| Compound | Symmetry | Method | Result |
|---|---|---|---|
| Li2Ni3RuO8 | P-1, #2 | r2SCAN+U | mean atomic volume 10 Å³/atom |
| K3(H2SO4)(HSO4)3 | P1, #1 | r2SCAN | crystallographic density D_x 2.22 g cm⁻³; crystal binding energy relative to isolated atoms 4.08 eV/atom |